Calculated properties

MnFe2B(110) surface in I-4 (t_film = 11.8 Å) was studied in r2SCAN meta-GGA, where its density of states within about 0.2 eV of the Fermi level equals 0.600 states/eV per atom, its spin polarisation near the Fermi level equals -18.90 % and its largest spin moment on one atom equals 3.675 μB.
A thin (100)-oriented layer of CaZn2AlSi (film thickness ca. 12 Å, Miller indices {100} in the underlying tetragonal lattice, Ba substitution at the outermost Ca positions) was studied in HSEsol+SOC (remark: doubtful), where its density of states within about 0.2 eV of the Fermi level equals 0.290 states/eV per atom.
The (110) surface of HfCoNiGa in F-43m (8.5 Å film) was studied in DFT (PBEsol), where its density of states within about 0.2 eV of the Fermi level equals 0.810 states/eV per atom and its largest spin moment on one atom equals 0.000 μB.
Within PBEsol+D3(BJ), Mg3ZnIn in C2/m (remark: doubtful) is found to have a density of states within about 0.2 eV of the Fermi level of 0.344 states/eV per atom.
LaFeSn3 in I4mm was studied in r2SCAN meta-GGA, where its density of states within about 0.2 eV of the Fermi level equals 0.517 states/eV per atom.
Within HSE06+D3(BJ), Nb2CSe2 in P-3m1 is found to have a density of states within about 0.2 eV of the Fermi level of 0.175 states/eV per atom.
ScRhSi3(100) surface in Cmmm (t_film = 5.9 Å) was studied in HSE12s, where its density of states within about 0.2 eV of the Fermi level equals 0.471 states/eV per atom.
Within DFT-LDA, RhZn2Al6 in P-62m is found to have a density of states within about 0.2 eV of the Fermi level of 0.324 states/eV per atom.